Computed values

reaction Al(CH3CH(CH2)CH3)2(iPr-amd)* → Al(CH3CH(CH2)CH3)2* + iPr-amd* on Al-terminated NiAl(100), iPr-amd: N,N'-diisopropylacetamidinate / r2SCAN+rVV10//rev-vdW-DF2 (remark: this method puts whole depositions too far uphill) / reaction energy (each species adsorbed separately): -0.92 eV
conversion of surface-bound CH₃OH to surface-bound CH₃O and one H adatom on Ru(0001) with acac preadsorbed at an areal density of 2.5 nm⁻², 1.59 nm² cell, acac: acetylacetonate / r2SCAN+rVV10//rev-vdW-DF2 (remark: not checked against measurements) / reaction energy (each species adsorbed separately): -0.41 eV
reaction HMe-amd* → Me-amd* + H* on Ni/Si-terminated NiSi(010) (axes b < a < c), HMe-amd: N,N'-dimethylacetamidine, Me-amd: N,N'-dimethylacetamidinate / RPBE//rev-vdW-DF2 (remark: not checked against measurements) / reaction energy (each species adsorbed separately): -0.66 eV
bare AlN(10-10), etch step COF2(g) → COF (on 1 Al and 1 N) + F (on 1 Al), with the surface's Al-N formed, and Al-N parted (COF2 breaking its C-F bond), 0.93 nm² cell / HSE06-D3(BJ)//r2SCAN+rVV10 (remark: not checked against measurements; crowded by its periodic images) / reaction energy (from the separated reactants to the product): -5.04 eV
the reaction CHNH* → CNH* + H* on Al-terminated D023-ZrAl3(110) / optB88-vdW//rev-vdW-DF2 (remark: not checked against measurements) / reaction energy (each species adsorbed separately): 0.74 eV
H₂O* → OH* + H* step on the (111) facet of Ir precovered with 1.9 hfac per nm², 1.61 nm² cell, hfac: hexafluoroacetylacetonate / optB88-vdW//rev-vdW-DF2 (remark: not checked against measurements; the layer rearranges into a higher form than its reference, and a lower one may exist) / reaction energy (each species adsorbed separately): 0.53 eV
the reaction dmap* → CH3N(CH3)CH2C(CH3)O* + H* on Al-terminated Ni2Al3(10-11), dmap: 1-dimethylamino-2-propoxide / r2SCAN+rVV10//rev-vdW-DF2 (remark: not checked against measurements) / reaction energy (each species adsorbed separately): -0.04 eV
the reaction Si(CH3)(CHCH2)* → SiCHCH2* + CH3* on Al/Cu-terminated θ-CuAl2(101) / r2SCAN+rVV10//rev-vdW-DF2 (remark: not checked against measurements; the surface itself rearranges) / reaction energy (each species adsorbed separately): 0.03 eV
reaction HfCp(NH)Cl* → HfCp(NH)* + Cl* on Hf/N-terminated HfN(100) / r2SCAN+rVV10//rev-vdW-DF2 (remark: this method puts whole depositions too far uphill) / reaction energy (each species adsorbed separately): 0.15 eV
Si₀.₅Ge₀.₅(100)-(2×1) slab with every dimer atom bonded to a single Cl, etch step (*GeCl)(*Si)2SiCl + H(g) → (*Si)2SiHCl + *GeCl• (H• breaking the Si-Ge dimer bond, from the Si side), initial-state d(Si–Cl) = 2.05 Å, d(Si–Si) = 2.35, 2.36 Å, d(Si–Ge) = 2.47 Å, 1.22 nm² surface cell / HSE06-D3(BJ)//r2SCAN+rVV10 (remark: not checked against measurements; one random arrangement of the alloy) / reaction energy (from the separated reactants to the product): -1.44 eV
low-cristobalite SiO₂(101) carrying 4.9 single (Q³) SiOH groups per 100 Å², reaction O-AlMeCl* + N2H4 → O-AlCl(NHNH2)* + CH4 (co-reactant's ligand exchange; following O-H* + AlMe2Cl → O-AlMeCl* + CH4; the grafted Al is bonded to one O and one OH of the surface), cell area 1.63 nm² / r2SCAN+rVV10 (remark: not checked against measurements) / reaction energy (from the separated reactants to the separated products): -0.83 eV / reaction energy (from the separated reactants to the separated products, at the best site found): -1.28 eV / reaction energy (from the separated reactants to the adsorbed products, before desorption): -1.01 eV / desorption energy of the gaseous product: 0.18 eV
H-terminated 4H-SiC(000-1), one H per top C atom, etch step (*Si)3CH + O(g) → (*Si)3C• + OH(g) (O• taking H), 0.98 nm² supercell / HSE06-D3(BJ)//r2SCAN+rVV10 (remark: not checked against measurements; its electronic state is in doubt; on the hexagonally stacked one of this polytype's two terraces) / reaction energy (from the separated reactants to the adsorbed products, before desorption): -0.45 eV / desorption energy of the gaseous product: 0.31 eV
breakup of surface-bound HCOOH into adsorbed HCO and OH fragments on the (211) face of rhodium already carrying 9.4 CO per square nanometer, supercell area of 1.07 nm² / rev-vdW-DF2 (remark: not checked against measurements) / reaction energy (each species adsorbed separately): 0.46 eV
SiBrI₃(ads) → SiBrI₂(ads) + I(ads) on Si-terminated Mo₅Si₃(110) / RPBE//rev-vdW-DF2 (remark: not checked against measurements) / reaction energy (each species adsorbed separately): -0.36 eV
elementary step SiClN(CH₃)₂* → SiN(CH₃)₂* + Cl* on the Si-terminated (210) surface of HfSi (cell with b < c < a) / optB88-vdW//rev-vdW-DF2 (remark: not checked against measurements) / reaction energy (each species adsorbed separately): -0.37 eV
amorphous Si-O-C network in which 9% of the atoms are C and none are H (model stoichiometry Si₄₂C₁₀O₆₄), reaction Si-C + HCl → Si-Cl + H-C of one molecule with one Si-C bond, at one 1.88 Å Si–C bond selected for a low transition-state energy, attacked Si coordinated by 2 O and 2 C, leaving C by 4 Si at 87°, 109° and 139° to that bond / r2SCAN on r2SCAN+rVV10 geometries (remark: the same calculation in r2SCAN+rVV10 missed its lab check on reaction energies; the glass is a bond-switching model) / reaction energy (from the free gas and the empty glass, negative if favourable): 1.07 eV
hydroxylated α-Al₂O₃(0001) with 15.3 bridging OH per nm², reaction O-H* + (O)2GaMe* → (O)3Ga* + CH4 (later ligand exchange; following O-H* + GaMe3 → O-GaMe2* + CH4 and then O-H* + O-GaMe2* → (O)2GaMe* + CH4; the grafted Ga is bonded to two O and one OH of the surface), cell area 1.37 nm² / r2SCAN+rVV10 (remark: not checked against measurements) / reaction energy (to the separated products): 0.56 eV / reaction energy (to the adsorbed products, before desorption): 0.37 eV / desorption energy of the gaseous product: 0.19 eV
the reaction Si3H8* → SiH3SiH2SiH2* + H* on Si-terminated tetragonal MoSi2(112) precovered with 5.6 I per nm², 1.24 nm² cell / RPBE//rev-vdW-DF2 (remark: not checked against measurements; the surface itself rearranges; the layer rearranges into a higher form than its reference, and a lower one may exist; the search may have missed a lower arrangement of the layer) / reaction energy (each species adsorbed separately): 0.99 eV
the reaction MoN(PF3)* → Mo(PF3)* + N* on Mo/N-terminated β-Mo2N(001) / rev-vdW-DF2 (remark: this method puts whole depositions too far uphill; a ligand is bound by another atom than usual) / reaction energy (each species adsorbed separately): 0.07 eV
otherwise clean germanium(001)-2×1, strained by −3.0% in-plane, reaction SiH2Cl* → SiH2* + Cl* (decomposition of an adsorbed fragment; the group's Cl moves to a surface Ge atom that is three or more bonds from its site, and its Si atom bonds to a surface Ge atom that is two bonds from its site) at the two atoms of one dimer (Ge-SiH2Cl and Ge-Cl), 2.41 nm² supercell / rev-vdW-DF2//r2SCAN+rVV10 (remark: not checked against measurements; a state with two lone dangling bonds may have a lower, spin-polarized form; other bonds change too; the reference surface relaxed to a lower form) / reaction energy: 0.76 eV
the reaction Pt(CH3)3(Cp)* + H* → Pt(CH3)3* + CpH* on Pt(111) / RPBE//rev-vdW-DF2 (remark: this method puts whole depositions too far uphill) / reaction energy (each species adsorbed separately): -1.77 eV
the reaction CoCl2* → CoCl* + Cl* on Si-terminated CoSi2(111) precovered with 6.3 I per nm², 1.12 nm² cell / r2SCAN+rVV10//rev-vdW-DF2 (remark: this method puts whole depositions too far uphill; the layer rearranges into a lower form than its reference; the layer has a lower arrangement that the search missed) / reaction energy (each species adsorbed separately): -0.41 eV
reaction TiCpCl2* → TiCpCl* + Cl* on Si/Ti-terminated C54-TiSi2(131) (axes a < b < c) / optB88-vdW//rev-vdW-DF2 (remark: this method puts whole depositions too far uphill) / reaction energy (each species adsorbed separately): -0.22 eV